Calculated properties

Within a mean-field microkinetic model on optB88-vdW//rev-vdW-DF2 (worse than guessing on published processes), thermal ALD of Ru on Ru(0001) from Ru(C6H6)(chd), then CH3CH2I, then H2 (doses: 10 Pa for 2 s then 100 Pa for 10 s then 100 Pa for 10 s, with 5 s purges, chd: 1,3-cyclohexadiene) (remark: this model missed its lab check; the model has no sink for the precursor's carbon, so any that stays limits growth; no growth of Ru, with solid C favoured; that may be false, as this functional puts deposition too far uphill; not yet steady; a gap in growth may be false, as a full layer can jam in the model) is found to have a net Ru growth per cycle (100 °C) of 0.013 atoms/nm².

ABC-type thermal ALD of RuSi (A = RuF5, B = SiCl4, C = H2) on the Ru/Si termination of CsCl-type RuSi(110) (doses: 10 Pa for 2 s then 100 Pa for 10 s then 100 Pa for 10 s, with 5 s purges) was studied in a mean-field microkinetic model on optB88-vdW//rev-vdW-DF2 (worse than guessing on published processes) (remark: this model missed its lab check; saturation is unsure, as dense layers rebuild the surface; self-limited growth, off the film's composition), where its net Ru growth per cycle (100 °C) equals 0.41 atoms/nm², its net Si growth per cycle (100 °C) equals 0.00 atoms/nm², its net Ru growth per cycle (200 °C) equals 0.23 atoms/nm², its net Si growth per cycle (200 °C) equals 0.00 atoms/nm², its net Ru growth per cycle (400 °C) equals 0.44 atoms/nm² and its net Si growth per cycle (400 °C) equals 0.00 atoms/nm².